Computed values

GGA-PBE predicts that Li₂MnO₈V₃ (R3m, #160) has a formation energy per atom of -2.22 eV/atom.
GGA-PBE predicts that CHfN₅Nb₅ (P3m1, #156) has a density of electronic states g(E) within roughly 0.4 eV on either side of the Fermi level of 0.394 states/eV per atom.
PET-MAD-S 1.6+D3(BJ) (machine-learned potential) gives wurtzite GaN (P63mc) (+0.8% biaxial strain in the (11-20) plane) an energy relative to the unstrained structure of 1.804 meV/atom and an average in-plane normal stress (+ tensile, − compressive) of 3.147 GPa.
GGA-PBE predicts that TiVSi2 (Cmmm) has a formation energy per atom of -0.41 eV/atom.